When AgH$_{4}$Li$_{3}$S$_{2}$Se$_{2}$ in P1, no. 1 (1/1 superlattice) is calculated with HSE06 hybrid DFT, the mean distance from S to its nearest neighbour is 1.343 Å.